Simulation summary

1. YPt2In3 (P6/mmm): r2SCAN meta-GGA L* value 74, a* (CIELAB colour) -3, yellowness (b*) 2, C*_ab 4
2. BaRhAuBi2 (P21/m): r2SCAN+rVV10 L* value 75, a* (CIELAB colour) -1, yellowness (b*) 7, C*_ab 7
3. Hf4Ir3Zn (I4/mmm): r2SCAN meta-GGA L* value 73, a* (CIELAB colour) 7, yellowness (b*) 6, C*_ab 10
4. Sr3Ag4Si2 (C2/m): r2SCAN meta-GGA L* value 83, a* (CIELAB colour) -3, yellowness (b*) 9, C*_ab 10
5. Fe3Co3Si2 (R3m): r2SCAN meta-GGA L* value 81, a* (CIELAB colour) -5, yellowness (b*) -1, C*_ab 5
6. Zr2IrSi (Amm2): r2SCAN meta-GGA L* value 81, a* (CIELAB colour) -1, yellowness (b*) 8, C*_ab 8
7. Ag2MgTeS4 (Imma): r2SCAN meta-GGA L* value 76, a* (CIELAB colour) -1, yellowness (b*) -6, C*_ab 6
8. PdAu2Ga4 (C2/m): r2SCAN meta-GGA L* value 85, a* (CIELAB colour) 3, yellowness (b*) 3, C*_ab 4
9. MgCu5 (P-62m): r2SCAN meta-GGA L* value 89, a* (CIELAB colour) 2, yellowness (b*) 9, C*_ab 9
10. Ac3Pt4Si2 (C2/m): r2SCAN meta-GGA L* value 78, a* (CIELAB colour) 1, yellowness (b*) 11, C*_ab 11
11. CaLa3Sn12 (P4/mmm): r2SCAN meta-GGA L* value 89, a* (CIELAB colour) 0.00, yellowness (b*) 4, C*_ab 4
12. CaAg2Zn2 (I4/mmm): r2SCAN meta-GGA L* value 94, a* (CIELAB colour) 0.00, yellowness (b*) 2, C*_ab 2